Relaxed structures from a DFT study of OH on Te's site in free-standing monolayer GaTe

They can include metastable forms and reference structures, such as a clean host or a free molecule. Learned potentials proposed many of the starting structures, and made any amorphous part.

A slab (Ga72HOTe71, charge +1), relaxed in HSE06:
145
Lattice="24.5458 0 0 -12.2729 21.2573 0 0 0 21" pbc="T T F"
Te 0.006 2.366 7.813
Te 4.151 2.358 7.935
Te 2.072 5.959 7.935
Te 20.429 2.339 7.973
Te 8.207 2.363 8.009
Te 12.281 2.362 8.028
Te 16.359 2.357 8.022
Te -2.047 5.882 8.008
Te 6.174 5.926 7.994
Te 10.254 5.914 8.025
Te 14.333 5.909 8.04
Te 18.412 5.904 8.033
Te -0.007 9.456 8
Te 4.104 9.469 8.008
Te 8.203 9.466 8.025
Te 12.291 9.458 8.046
Te -2.059 12.984 8.039
Te 2.036 12.987 8.026
Te 6.14 12.998 8.027
Te 10.238 13.001 8.04
Te -4.104 16.525 8.04
Te -0.017 16.524 8.032
Te 4.072 16.521 8.02
Te 8.175 16.532 8.022
Te 12.273 16.536 8.033
Te -10.248 20.087 8.008
Te -6.133 20.066 8.001
Te -2.054 20.07 8.026
Te 2.025 20.067 8.02
Te 6.099 20.055 7.993
Te 10.195 20.065 7.974
Te -4.091 9.429 8.057
Te 16.372 9.45 8.057
Te -6.144 12.986 8.069
Te 14.325 12.997 8.057
Te -8.199 16.543 8.057
Ga 2.038 3.539 9.01
Ga 24.504 0.055 9.147
Ga 22.527 3.479 9.147
Ga 4.098 0.003 9.219
Ga 6.17 3.563 9.229
Ga 0.006 7.09 9.218
Ga 4.126 7.105 9.229
Ga 8.141 21.234 9.231
Ga 8.177 0 9.267
Ga 14.323 3.544 9.286
Ga 18.405 3.537 9.263
Ga 10.245 3.552 9.277
Ga 8.216 7.106 9.269
Ga 12.293 7.095 9.293
Ga 16.372 7.087 9.301
Ga 20.462 7.061 9.291
Ga -6.131 10.621 9.319
Ga -2.045 10.624 9.289
Ga 2.043 10.625 9.266
Ga 6.153 10.64 9.276
Ga 10.245 10.641 9.293
Ga 14.329 10.635 9.311
Ga -8.186 14.18 9.319
Ga -4.095 14.17 9.307
Ga -0.011 14.164 9.287
Ga 4.083 14.164 9.279
Ga 8.185 14.175 9.286
Ga 12.278 14.178 9.301
Ga -6.14 17.717 9.29
Ga -2.058 17.709 9.288
Ga 2.03 17.706 9.279
Ga 6.116 17.702 9.267
Ga 10.22 17.714 9.264
Ga 14.3 17.734 9.292
Ga 4.07 21.246 9.267
Ga -0.011 21.255 9.28
Ga 2.389 3.741 11.441
Ga 24.373 0.168 11.596
Ga 22.558 3.31 11.596
Ga 4.072 0.017 11.666
Ga 8.163 0.002 11.72
Ga 14.327 3.542 11.739
Ga 18.412 3.536 11.717
Ga 6.195 3.586 11.686
Ga 10.244 3.554 11.73
Ga 20.497 6.998 11.746
Ga 0.005 7.062 11.666
Ga 4.158 7.115 11.686
Ga 8.224 7.11 11.722
Ga 12.296 7.094 11.747
Ga -2.042 10.608 11.742
Ga 2.038 10.612 11.72
Ga 6.154 10.638 11.729
Ga 10.246 10.644 11.746
Ga -0.012 14.159 11.74
Ga 4.08 14.158 11.732
Ga 8.186 14.179 11.739
Ga -6.153 17.728 11.742
Ga -2.063 17.71 11.741
Ga 2.028 17.704 11.732
Ga 6.112 17.698 11.72
Ga 10.223 17.721 11.717
Ga 14.263 17.796 11.746
Ga 4.064 21.244 11.72
Ga 8.116 21.219 11.684
Ga -0.017 21.255 11.732
Ga 16.381 7.083 11.755
Ga -6.12 10.605 11.773
Ga 14.332 10.636 11.765
Ga -8.194 14.198 11.773
Ga -4.096 14.169 11.759
Ga 12.278 14.188 11.755
O -0.494 2.077 12.224
Te 20.484 2.316 12.936
Te 4.072 2.395 12.916
Te -1.935 5.698 12.894
Te 2.064 5.873 12.915
Te 10.202 20.125 12.936
Te -10.352 20.276 12.895
Te 16.379 2.346 12.98
Te 8.178 2.369 12.973
Te 12.275 2.36 12.989
Te 6.164 5.921 12.965
Te 10.242 5.91 12.991
Te 14.334 5.898 13.002
Te 18.432 5.873 13.001
Te -4.053 9.378 12.997
Te 0.006 9.39 12.971
Te 4.096 9.441 12.973
Te 16.374 9.438 13.02
Te 8.194 9.458 12.991
Te 12.281 9.453 13.008
Te -6.138 12.99 13.014
Te -2.048 12.969 13.002
Te 2.037 12.966 12.984
Te 6.135 12.994 12.988
Te 10.229 13.007 13.002
Te 14.315 13.004 13.02
Te -4.112 16.542 13.002
Te -0.016 16.525 12.991
Te 4.075 16.52 12.984
Te -8.224 16.602 12.998
Te 8.175 16.555 12.979
Te 12.256 16.569 13.001
Te -6.183 20.11 12.971
Te -2.072 20.081 12.984
Te 2.025 20.069 12.984
Te 6.104 20.058 12.975
H -0.443 2.106 13.187

A slab (Ga72HOTe71, net moment 1 μB), relaxed in HSE06:
145
Lattice="24.5458 0 0 -12.2729 21.2573 0 0 0 21" pbc="T T F"
Te -0.056 2.401 7.811
Te 4.106 2.346 7.937
Te 20.4 2.362 7.882
Te 18.385 5.925 7.943
Te -2.067 5.958 7.884
Te -10.202 20.081 7.935
Te -6.103 20.063 7.945
Te 8.183 2.361 7.966
Te 12.263 2.366 7.966
Te 16.341 2.371 7.958
Te 2.033 5.882 7.986
Te 6.125 5.909 7.986
Te 10.211 5.914 7.984
Te 14.296 5.919 7.966
Te 0.005 9.447 7.971
Te 4.086 9.429 8.016
Te -4.104 9.47 7.96
Te 8.169 9.456 8.006
Te 12.254 9.464 7.987
Te 16.345 9.469 7.966
Te -6.14 13.005 7.967
Te -2.034 12.988 7.976
Te 2.059 12.985 7.993
Te 6.143 12.992 8.022
Te 10.219 13.006 8.005
Te 14.306 13.009 7.983
Te -8.176 16.542 7.965
Te -4.071 16.526 7.967
Te 0.019 16.528 7.981
Te 4.106 16.532 7.992
Te 8.2 16.556 8.016
Te 12.268 16.551 7.986
Te -2.024 20.072 7.967
Te 2.058 20.076 7.976
Te 6.144 20.08 7.971
Te 10.245 20.108 7.985
Ga 0.037 0.095 9.12
Ga 1.988 3.473 9.12
Ga 22.439 3.582 9.138
Ga 12.287 0.005 9.222
Ga 16.374 0.013 9.221
Ga 20.451 0.045 9.205
Ga 6.133 3.538 9.213
Ga 10.222 3.546 9.224
Ga 14.304 3.554 9.217
Ga 18.398 3.557 9.188
Ga -0.035 7.076 9.206
Ga 8.168 7.088 9.245
Ga 12.259 7.097 9.231
Ga 16.347 7.101 9.209
Ga 20.442 7.095 9.189
Ga -2.047 10.622 9.221
Ga 2.036 10.624 9.247
Ga 14.306 10.644 9.231
Ga 18.398 10.643 9.217
Ga -8.182 14.183 9.224
Ga -4.083 14.166 9.222
Ga 0.009 14.167 9.236
Ga 12.269 14.191 9.245
Ga -10.22 17.729 9.212
Ga -6.118 17.708 9.21
Ga -2.03 17.711 9.223
Ga 2.059 17.717 9.236
Ga 6.14 17.732 9.246
Ga -8.148 21.243 9.191
Ga -4.072 21.253 9.211
Ga 4.069 7.057 9.253
Ga 6.125 10.624 9.268
Ga 10.216 10.641 9.253
Ga 4.092 14.177 9.256
Ga 8.185 14.192 9.268
Ga 10.246 17.758 9.252
Ga 0.192 0.157 11.57
Ga 2.02 3.308 11.57
Ga -2.009 3.517 11.621
Ga 18.4 3.565 11.642
Ga 20.439 7.086 11.643
Ga -8.115 21.225 11.645
Ga 12.295 0.005 11.675
Ga 16.387 0.019 11.674
Ga 20.474 0.079 11.658
Ga 6.148 3.536 11.666
Ga 10.226 3.544 11.676
Ga 14.307 3.553 11.669
Ga -0.053 7.035 11.659
Ga 4.032 6.993 11.707
Ga 8.163 7.085 11.698
Ga 12.259 7.096 11.683
Ga 16.345 7.102 11.661
Ga -6.145 10.64 11.669
Ga -2.046 10.607 11.675
Ga 2.03 10.607 11.698
Ga 6.114 10.609 11.722
Ga 10.215 10.642 11.705
Ga 14.307 10.645 11.683
Ga -8.178 14.181 11.676
Ga -4.079 14.159 11.675
Ga 0.009 14.162 11.689
Ga 4.092 14.176 11.709
Ga 8.193 14.209 11.722
Ga 12.268 14.198 11.698
Ga -10.212 17.718 11.665
Ga -6.109 17.7 11.663
Ga -2.026 17.708 11.675
Ga 2.063 17.719 11.689
Ga 6.151 17.745 11.697
Ga 10.282 17.822 11.706
Ga -4.06 21.249 11.664
O 0.674 1.984 12.241
Te 4.107 2.32 12.9
Te 8.184 2.35 12.923
Te 12.269 2.366 12.928
Te 16.358 2.384 12.911
Te 20.441 2.419 12.907
Te 1.938 5.699 12.863
Te -2.094 5.886 12.905
Te 6.119 5.877 12.947
Te 10.216 5.903 12.936
Te 14.308 5.915 12.923
Te 18.391 5.921 12.899
Te -4.108 9.447 12.911
Te -0.01 9.399 12.926
Te 4.052 9.384 12.948
Te 12.267 9.457 12.942
Te 16.354 9.46 12.923
Te -6.137 12.999 12.928
Te -2.038 12.972 12.929
Te 2.047 12.976 12.95
Te 14.319 13.011 12.936
Te -8.167 16.547 12.922
Te -4.072 16.522 12.924
Te 0.015 16.53 12.934
Te 8.223 16.608 12.947
Te 12.292 16.572 12.945
Te -10.181 20.094 12.897
Te -6.093 20.056 12.92
Te -2.021 20.073 12.924
Te 2.07 20.087 12.929
Te 6.178 20.115 12.925
Te 10.355 20.283 12.862
Te 8.174 9.443 12.96
Te 6.138 12.996 12.959
Te 10.232 13.008 12.96
Te 4.109 16.547 12.951
H 0.526 2.07 13.189

A slab (Ga72HOTe71, net moment 1 μB), relaxed in HSE06:
145
Lattice="24.5458 0 0 -12.2729 21.2573 0 0 0 21" pbc="T T F"
Te 20.436 2.337 8.007
Te 0.051 2.391 7.952
Te 4.141 2.36 7.983
Te 8.204 2.364 8.046
Te 16.36 2.354 8.048
Te 2.069 5.949 7.983
Te 6.163 5.92 8.033
Te 4.104 9.466 8.046
Te 8.173 16.533 8.048
Te 6.098 20.054 8.028
Te 10.197 20.072 8.007
Te 12.281 2.359 8.052
Te -2.035 5.876 8.068
Te 10.251 5.913 8.053
Te 14.336 5.909 8.069
Te 18.422 5.902 8.074
Te -4.087 9.422 8.104
Te -0.007 9.438 8.063
Te 16.376 9.45 8.094
Te 8.201 9.464 8.053
Te 12.292 9.459 8.075
Te -6.145 12.986 8.111
Te -2.062 12.978 8.082
Te 2.03 12.979 8.064
Te 6.138 12.999 8.052
Te 10.239 13.003 8.069
Te 14.326 13 8.094
Te -8.202 16.549 8.104
Te -4.11 16.525 8.082
Te -0.024 16.52 8.068
Te 4.066 16.516 8.05
Te 12.277 16.546 8.075
Te -10.247 20.1 8.068
Te -6.149 20.075 8.063
Te -2.063 20.068 8.064
Te 2.018 20.063 8.05
Ga 24.503 0.056 9.23
Ga 22.528 3.477 9.23
Ga 2.109 3.579 9.23
Ga 4.087 0.034 9.296
Ga 8.169 0.007 9.31
Ga 10.242 3.549 9.303
Ga 14.322 3.54 9.308
Ga 18.415 3.526 9.294
Ga 6.153 3.553 9.278
Ga -4.067 7.05 9.342
Ga 0.028 7.065 9.296
Ga 4.108 7.095 9.278
Ga 8.203 7.098 9.297
Ga 12.289 7.092 9.318
Ga 16.379 7.081 9.332
Ga -2.04 10.617 9.336
Ga 2.045 10.614 9.31
Ga 6.149 10.638 9.303
Ga 10.241 10.64 9.318
Ga 14.33 10.635 9.341
Ga -4.094 14.17 9.346
Ga -0.013 14.159 9.324
Ga 4.08 14.158 9.308
Ga 8.181 14.176 9.308
Ga 12.276 14.186 9.332
Ga -6.144 17.725 9.336
Ga -2.062 17.709 9.324
Ga 2.026 17.703 9.308
Ga 6.113 17.699 9.292
Ga 10.215 17.727 9.294
Ga -10.246 17.753 9.342
Ga 4.066 21.245 9.292
Ga 8.146 21.236 9.267
Ga -0.017 21.255 9.308
Ga -6.126 10.618 9.357
Ga -8.186 14.186 9.357
Ga 4.058 0.064 11.749
Ga 24.317 0.142 11.677
Ga 22.509 3.274 11.677
Ga 18.407 3.52 11.747
Ga 2.123 3.587 11.702
Ga 6.165 3.563 11.732
Ga 0.039 7.025 11.749
Ga 4.122 7.1 11.732
Ga 8.208 7.101 11.749
Ga 6.103 17.689 11.744
Ga 10.206 17.724 11.747
Ga 4.052 21.241 11.744
Ga 8.101 21.21 11.723
Ga 8.156 0.012 11.763
Ga 10.245 3.549 11.755
Ga 14.322 3.538 11.76
Ga -4.022 6.979 11.796
Ga 12.292 7.091 11.771
Ga 16.387 7.076 11.785
Ga -6.114 10.601 11.811
Ga -2.034 10.6 11.788
Ga 2.043 10.6 11.763
Ga 6.15 10.641 11.755
Ga 10.242 10.642 11.771
Ga 14.332 10.636 11.794
Ga -8.195 14.205 11.811
Ga -4.095 14.169 11.798
Ga -0.013 14.155 11.777
Ga 4.076 14.151 11.76
Ga 8.179 14.177 11.76
Ga 12.276 14.196 11.785
Ga -6.155 17.738 11.788
Ga -2.067 17.711 11.777
Ga 2.022 17.701 11.76
Ga -10.285 17.827 11.796
Ga -0.025 21.255 11.76
O -0.679 1.969 12.322
H 0.165 2.456 12.43
Te 16.364 2.342 13.003
Te 20.43 2.294 12.997
Te 4.127 2.411 13.002
Te 8.198 2.378 13.002
Te 12.279 2.359 13.014
Te -1.939 5.683 12.96
Te 2.106 5.91 13.002
Te 6.162 5.919 12.987
Te 10.243 5.91 13.011
Te 14.332 5.895 13.022
Te 18.431 5.863 13.028
Te -4.054 9.373 13.036
Te 0.007 9.391 13.014
Te 16.372 9.435 13.048
Te 4.113 9.453 13.003
Te 8.194 9.458 13.011
Te 12.28 9.452 13.029
Te -6.14 12.988 13.047
Te -2.05 12.969 13.04
Te 2.035 12.965 13.016
Te 6.137 12.997 13.014
Te 10.226 13.007 13.023
Te 14.311 13.004 13.048
Te -4.112 16.541 13.04
Te -0.018 16.523 13.022
Te 4.067 16.513 13.009
Te 8.164 16.543 13.003
Te -8.228 16.603 13.036
Te 12.248 16.573 13.028
Te 6.081 20.044 12.999
Te -6.182 20.111 13.014
Te -2.073 20.081 13.016
Te 2.016 20.065 13.009
Te 10.157 20.088 12.997
Te -10.366 20.28 12.96

A slab (Ga72HOTe71, charge -1), relaxed in HSE06:
145
Lattice="24.5458 0 0 -12.2729 21.2573 0 0 0 21" pbc="T T F"
Te 20.453 2.339 8.023
Te 0.104 2.422 8.015
Te 4.139 2.373 7.956
Te 8.213 2.369 8.029
Te 12.291 2.361 8.03
Te 16.37 2.356 8.039
Te 2.079 5.941 7.955
Te 6.163 5.92 8.015
Te 10.259 5.917 8.03
Te 4.112 9.471 8.029
Te 8.209 9.469 8.03
Te 6.144 13.007 8.03
Te 4.07 16.519 8.038
Te 8.181 16.542 8.039
Te 2.023 20.066 8.038
Te 6.106 20.059 8.03
Te 10.207 20.087 8.023
Te -2.014 5.861 8.098
Te 14.348 5.912 8.055
Te 18.44 5.902 8.076
Te -4.076 9.416 8.105
Te -0.002 9.424 8.067
Te 12.302 9.465 8.058
Te 16.387 9.452 8.085
Te -6.139 12.989 8.106
Te -2.057 12.977 8.072
Te 2.033 12.978 8.05
Te 10.248 13.013 8.055
Te 14.334 13.009 8.085
Te -4.109 16.53 8.073
Te -0.021 16.521 8.055
Te -8.202 16.562 8.105
Te 12.285 16.562 8.076
Te -10.25 20.125 8.099
Te -6.158 20.087 8.067
Te -2.063 20.071 8.051
Ga 8.166 0.017 9.297
Ga 12.256 0.002 9.289
Ga -0.041 0.102 9.263
Ga 4.089 0.088 9.31
Ga -1.978 3.456 9.263
Ga 6.137 3.543 9.258
Ga 10.247 3.549 9.28
Ga 14.329 3.539 9.29
Ga 18.428 3.522 9.293
Ga 0.076 7.04 9.309
Ga 4.091 7.087 9.257
Ga 8.198 7.095 9.271
Ga 12.294 7.093 9.296
Ga 16.393 7.08 9.321
Ga -6.112 10.618 9.349
Ga -2.025 10.613 9.331
Ga 2.052 10.607 9.297
Ga 6.152 10.642 9.28
Ga 10.244 10.643 9.296
Ga 14.339 10.641 9.326
Ga -8.179 14.198 9.349
Ga -4.086 14.175 9.335
Ga -0.007 14.159 9.31
Ga 4.084 14.157 9.289
Ga 8.184 14.183 9.29
Ga 12.282 14.2 9.321
Ga -6.14 17.74 9.331
Ga -2.06 17.715 9.31
Ga 2.029 17.705 9.292
Ga 6.118 17.702 9.282
Ga 10.219 17.742 9.293
Ga 4.071 21.248 9.282
Ga 8.156 21.243 9.279
Ga -4.043 7.042 9.351
Ga -10.241 17.778 9.351
Ga 2.213 3.64 9.467
Ga 12.245 0.002 11.742
Ga 24.282 0.146 11.709
Ga 22.494 3.242 11.709
Ga 10.245 3.548 11.731
Ga 14.319 3.537 11.741
Ga 18.398 3.515 11.745
Ga 6.131 3.551 11.713
Ga 4.095 7.077 11.713
Ga 8.201 7.097 11.722
Ga 12.294 7.092 11.748
Ga 6.149 10.642 11.731
Ga 10.243 10.644 11.748
Ga 4.079 14.147 11.742
Ga 8.177 14.175 11.741
Ga 2.023 17.702 11.744
Ga 6.102 17.686 11.734
Ga 10.198 17.719 11.746
Ga 4.049 21.242 11.734
Ga 8.098 21.209 11.738
Ga 8.151 0.025 11.751
Ga 4.054 0.129 11.769
Ga -3.994 6.97 11.805
Ga 0.093 6.99 11.769
Ga 16.398 7.076 11.774
Ga -6.101 10.601 11.803
Ga -2.019 10.597 11.781
Ga 2.051 10.59 11.75
Ga 14.339 10.641 11.778
Ga -8.188 14.216 11.803
Ga -4.086 14.174 11.787
Ga -0.008 14.154 11.763
Ga 12.282 14.207 11.774
Ga -2.065 17.717 11.763
Ga -6.151 17.753 11.782
Ga -10.28 17.856 11.805
Ga 1.81 3.408 11.974
O -0.836 1.88 12.448
H 0.019 2.374 12.579
Te 16.347 2.343 12.992
Te 20.387 2.291 13.016
Te 4.163 2.433 13.045
Te 8.205 2.392 12.974
Te 12.28 2.363 12.994
Te -1.928 5.675 12.967
Te 2.143 5.932 13.045
Te 6.167 5.923 12.955
Te 10.246 5.914 12.981
Te 14.335 5.898 13
Te 18.434 5.865 13.021
Te -4.046 9.377 13.029
Te 0.014 9.391 13.001
Te 16.377 9.438 13.033
Te 4.128 9.453 12.973
Te 8.199 9.46 12.981
Te 12.285 9.455 13.005
Te -6.134 12.992 13.033
Te -2.044 12.973 13.027
Te 2.04 12.964 12.997
Te 6.141 12.997 12.994
Te 10.229 13.009 13
Te 14.316 13.007 13.033
Te -4.105 16.544 13.027
Te -0.016 16.524 13.003
Te 4.064 16.509 12.991
Te 8.157 16.529 12.992
Te -8.22 16.608 13.03
Te 12.25 16.575 13.021
Te 6.066 20.036 12.993
Te -6.179 20.117 13.001
Te -2.072 20.085 12.997
Te 2.01 20.066 12.991
Te 10.132 20.054 13.016
Te -10.368 20.293 12.967

A slab (Ga72HOTe71, charge -1), relaxed in HSE06:
145
Lattice="24.5458 0 0 -12.2729 21.2573 0 0 0 21" pbc="T T F"
Te 20.331 2.327 7.79
Te -0.049 2.453 7.788
Te -2.075 5.988 7.796
Te 16.286 2.357 7.911
Te 18.369 5.938 7.906
Te 8.165 2.353 7.995
Te 12.23 2.36 7.957
Te 2.068 5.864 8.011
Te 6.134 5.911 8.015
Te 10.208 5.925 7.996
Te 14.281 5.933 7.954
Te 0.011 9.439 7.974
Te 4.101 9.437 8.038
Te -4.115 9.474 7.971
Te 8.181 9.478 8.035
Te 12.255 9.494 8.015
Te 16.335 9.497 7.982
Te -6.155 13.021 8.021
Te -2.047 12.983 8.002
Te 2.054 12.974 8.018
Te -4.104 16.528 8.035
Te -0.005 16.513 8.008
Te 4.093 16.519 8.009
Te -2.062 20.058 7.996
Te 2.02 20.056 7.97
Te 6.11 20.065 7.965
Te 10.241 20.162 8.025
Te 4.089 2.318 8.061
Te 6.155 13.012 8.055
Te 10.234 13.046 8.06
Te 14.301 13.051 8.052
Te -8.212 16.592 8.099
Te 8.215 16.586 8.064
Te 12.293 16.612 8.104
Te -6.161 20.069 8.065
Te -10.287 20.163 8.188
Ga 22.357 3.61 9.018
Ga 18.362 3.545 9.108
Ga 12.259 -0.001 9.22
Ga 16.342 0.005 9.194
Ga 20.416 0.047 9.21
Ga 1.947 3.47 9.208
Ga 10.205 3.548 9.23
Ga 14.276 3.555 9.188
Ga -0.032 7.044 9.173
Ga 12.257 7.114 9.236
Ga 16.342 7.111 9.191
Ga 20.455 7.073 9.154
Ga -6.148 10.645 9.243
Ga -2.044 10.606 9.227
Ga 2.043 17.705 9.245
Ga 6.128 3.541 9.256
Ga 4.079 7.064 9.28
Ga 8.172 7.102 9.264
Ga 2.037 10.608 9.263
Ga 6.132 10.641 9.293
Ga 10.221 10.673 9.286
Ga 14.306 10.674 9.266
Ga -8.185 14.209 9.305
Ga -4.088 14.162 9.27
Ga 0 14.152 9.26
Ga 4.085 14.17 9.279
Ga 8.19 14.227 9.312
Ga 12.269 14.244 9.325
Ga -6.129 17.718 9.327
Ga -2.047 17.703 9.263
Ga 6.124 17.734 9.263
Ga 10.244 17.834 9.314
Ga -4.094 21.251 9.265
Ga -0.068 0.219 9.361
Ga -10.233 17.792 9.42
Ga -8.174 21.25 9.404
Ga 22.407 3.256 11.443
Ga 16.345 0.008 11.647
Ga -0.658 1.218 11.563
Ga 14.28 3.555 11.638
Ga 18.326 3.552 11.561
Ga -0.025 6.956 11.626
Ga 20.508 6.957 11.61
Ga 16.351 7.107 11.642
Ga 20.396 0.037 11.679
Ga 2.105 3.304 11.674
Ga 6.197 3.543 11.704
Ga 10.23 3.548 11.682
Ga 4.062 7.002 11.732
Ga 8.179 7.103 11.717
Ga 12.266 7.111 11.688
Ga -2.033 10.561 11.679
Ga 2.028 10.569 11.714
Ga 6.126 10.628 11.747
Ga 18.431 10.587 11.694
Ga 10.224 10.674 11.739
Ga 14.312 10.669 11.718
Ga -4.069 14.133 11.723
Ga 0.006 14.133 11.712
Ga 4.082 14.159 11.731
Ga -2.028 17.692 11.715
Ga 2.052 17.702 11.698
Ga 6.13 17.734 11.714
Ga -4.049 21.236 11.716
Ga 0.01 21.255 11.672
Ga -8.152 14.181 11.757
Ga 8.202 14.253 11.765
Ga 12.273 14.262 11.778
Ga -6.104 17.696 11.781
Ga 10.302 17.943 11.766
Ga -10.186 17.839 11.875
Ga -8.146 21.158 11.863
O 0.901 1.987 12.482
Te -2.016 5.636 12.789
Te 18.39 5.891 12.847
H 1.419 1.26 12.87
Te 12.271 2.365 12.92
Te 16.316 2.381 12.87
Te 20.311 2.416 12.852
Te 1.987 5.736 12.899
Te 10.235 5.911 12.942
Te 14.317 5.912 12.904
Te -4.066 9.332 12.891
Te -0.014 9.325 12.914
Te 16.358 9.445 12.935
Te 2.049 20.079 12.922
Te 6.093 20.1 12.932
Te 10.295 20.394 12.912
Te 4.207 2.351 12.988
Te 8.226 2.355 12.958
Te 6.154 5.896 12.974
Te 4.072 9.394 12.969
Te 8.187 9.46 12.982
Te 12.272 9.464 12.961
Te -6.106 12.937 12.97
Te -2.027 12.92 12.952
Te 2.041 12.941 12.966
Te 6.142 13.012 12.984
Te 10.231 13.032 13.006
Te 14.32 13.019 12.991
Te -8.139 16.509 13.031
Te -4.043 16.487 12.986
Te 0.019 16.504 12.954
Te 4.089 16.529 12.965
Te 12.265 16.624 13.036
Te 8.221 16.655 12.971
Te -6.014 20.049 13.031
Te -1.995 20.063 12.952
Te -10.083 20.07 13.212

A slab (Ga72HOTe71, charge +1), relaxed in rev-vdW-DF2:
145
Lattice="24.6431 0 0 -12.3216 21.3416 0 0 0 21" pbc="T T F"
Te -0.004 2.369 7.79
Te 4.162 2.364 7.965
Te 8.234 2.371 8.037
Te 16.421 2.366 8.045
Te 20.505 2.35 7.985
Te -2.059 5.916 8.015
Te 6.193 5.947 8.024
Te 2.074 5.979 7.964
Te -0.008 9.5 8.017
Te 4.117 9.502 8.037
Te 4.089 16.585 8.045
Te 8.206 16.595 8.045
Te 12.322 16.595 8.05
Te -6.152 20.142 8.016
Te 2.033 20.147 8.045
Te 6.122 20.133 8.008
Te 10.234 20.139 7.986
Te -10.281 20.157 8.015
Te 12.326 2.371 8.056
Te 10.288 5.935 8.055
Te 14.383 5.931 8.066
Te 18.479 5.93 8.05
Te -4.11 9.471 8.075
Te 8.23 9.499 8.055
Te 12.333 9.492 8.073
Te 16.432 9.487 8.079
Te -6.169 13.037 8.089
Te -2.067 13.038 8.061
Te 2.045 13.039 8.051
Te 6.163 13.046 8.056
Te 10.274 13.048 8.066
Te 14.379 13.044 8.08
Te -8.228 16.604 8.075
Te -4.117 16.59 8.061
Te -0.015 16.59 8.056
Te -2.061 20.15 8.051
Ga 2.021 3.538 9.043
Ga 24.607 0.058 9.163
Ga 22.622 3.496 9.164
Ga 6.187 3.574 9.285
Ga 10.281 3.564 9.332
Ga 14.377 3.557 9.338
Ga 18.478 3.553 9.306
Ga -0.001 7.126 9.262
Ga 4.135 7.127 9.285
Ga 8.242 7.13 9.326
Ga 12.336 7.12 9.348
Ga 16.432 7.114 9.349
Ga 20.539 7.091 9.331
Ga -2.054 10.669 9.335
Ga 2.048 10.667 9.318
Ga 6.173 10.678 9.333
Ga 10.281 10.68 9.348
Ga -0.01 14.221 9.337
Ga 4.1 14.22 9.332
Ga 8.216 14.229 9.339
Ga 12.324 14.231 9.349
Ga -6.163 17.785 9.335
Ga -2.064 17.779 9.337
Ga 2.041 17.777 9.33
Ga 6.142 17.774 9.315
Ga 10.263 17.782 9.307
Ga 14.357 17.798 9.332
Ga -8.204 21.335 9.262
Ga -4.113 21.339 9.317
Ga -0.01 21.338 9.332
Ga 4.089 21.33 9.315
Ga 8.174 21.318 9.267
Ga -6.159 10.663 9.365
Ga 14.382 10.674 9.361
Ga -8.22 14.233 9.365
Ga -4.111 14.225 9.354
Ga 2.296 3.697 11.499
Ga 24.505 0.174 11.621
Ga 22.671 3.35 11.621
Ga 4.097 0.006 11.714
Ga 6.2 3.595 11.745
Ga 0 7.102 11.714
Ga 4.159 7.127 11.745
Ga 8.156 21.308 11.723
Ga 8.196 -0.001 11.775
Ga 10.277 3.564 11.79
Ga 14.385 3.555 11.796
Ga 18.496 3.553 11.765
Ga 20.575 7.029 11.791
Ga 8.248 7.133 11.784
Ga 12.34 7.119 11.805
Ga 16.443 7.11 11.807
Ga -6.147 10.647 11.824
Ga -2.051 10.653 11.792
Ga 2.043 10.655 11.776
Ga 6.172 10.674 11.791
Ga 10.281 10.684 11.805
Ga 14.385 10.676 11.819
Ga -4.112 14.225 11.811
Ga -0.011 14.217 11.795
Ga 4.097 14.216 11.789
Ga 8.218 14.237 11.797
Ga 12.325 14.242 11.807
Ga -8.228 14.251 11.824
Ga -6.175 17.796 11.792
Ga -2.069 17.78 11.795
Ga 2.039 17.776 11.787
Ga 6.14 17.773 11.772
Ga 10.272 17.798 11.765
Ga 14.321 17.86 11.791
Ga -0.015 21.338 11.789
Ga 4.087 21.329 11.772
O -0.394 2.144 12.233
Te 20.595 2.332 12.993
Te 4.059 2.392 12.981
Te -1.945 5.731 12.964
Te 2.048 5.876 12.981
Te 10.264 20.226 12.993
Te -10.384 20.349 12.964
Te 8.199 2.374 13.056
Te 12.323 2.368 13.072
Te 16.454 2.356 13.056
Te 6.177 5.937 13.05
Te 10.278 5.93 13.077
Te 14.39 5.921 13.084
Te 18.505 5.898 13.075
Te -4.07 9.416 13.072
Te 0.002 9.433 13.052
Te 4.102 9.469 13.056
Te 8.221 9.492 13.077
Te 12.327 9.488 13.09
Te 16.437 9.475 13.099
Te -6.163 13.04 13.091
Te -2.057 13.021 13.081
Te 2.045 13.019 13.066
Te 6.158 13.045 13.072
Te 10.269 13.059 13.084
Te 14.37 13.054 13.098
Te -4.127 16.606 13.08
Te -0.013 16.591 13.071
Te 4.095 16.589 13.064
Te 8.214 16.628 13.056
Te 12.306 16.634 13.076
Te -8.255 16.665 13.072
Te 6.14 20.144 13.05
Te -6.205 20.184 13.052
Te -2.078 20.159 13.065
Te 2.039 20.151 13.064
H -0.338 2.176 13.21
